DFT results

formula & functional & remark & result \\
\hline
HfSi (210) [Pnma] with an In (110) [I4/mmm] overlayer, fit 3 & r²SCAN+rVV10 & - & interface separation energy 1.47 J/m2; shortest interatomic distance across the interface 2.72 angstrom; work function difference (In minus HfSi) -0.113 eV \\
In (001) [I4/mmm] with a La (100) [Fm-3m] overlayer & r²SCAN+rVV10 & - & interface separation energy 1.84 J/m2; shortest interatomic distance across the interface 3.26 angstrom; work function difference (La minus In) -1.14 eV \\
P213 OsSi(110) on P3221 SiO2(01-11) & r²SCAN+rVV10 & - & interface separation energy 1.41 J/m2; shortest interatomic distance across the interface 1.67 angstrom; interfacial dipole 0.530 eV \\
KN$_3$ (001) [I4/mcm] with a FeGa$_3$ (001) [P4$_2$/mnm] overlayer & r²SCAN+rVV10 & - & interface separation energy 0.425 J/m2; shortest interatomic distance across the interface 2.11 angstrom; interfacial dipole 0.611 eV \\
interface of K$_{0.5}$Na$_{0.5}$TaO$_3$ with Ba$_{0.5}$Pb$_{0.5}$TiO$_3$ grown on LSAT(001) & a dielectric-dependent hybrid + spin-orbit coupling & this method failed a lab check: barrier for electrons & conduction-band edge of Ba$_{0.5}$Pb$_{0.5}$TiO$_3$ above that of K$_{0.5}$Na$_{0.5}$TaO$_3$ -0.275 eV \\
Ag (111) on a HfSiO$_4$ (101) (zircon type) substrate & r²SCAN+rVV10 with HSE06 band edges & - & n-type SBH 3.69 eV \\
Ge (110) [Fd-3m] with a Cu$_3$TaSe$_4$ (110) [P-43m] overlayer & r²SCAN+rVV10 & - & interface separation energy 0.890 J/m2; shortest interatomic distance across the interface 2.34 angstrom; interfacial dipole -0.741 eV \\
As$_2$Te$_3$ (100) [C2/m] grown on BaNb$_2$O$_6$ (010) [C222$_1$] & r²SCAN+rVV10 with HSE06 band edges & - & valence-band edge of As$_2$Te$_3$ above that of BaNb$_2$O$_6$ 3.00 eV; conduction-band edge of As$_2$Te$_3$ above that of BaNb$_2$O$_6$ -0.676 eV \\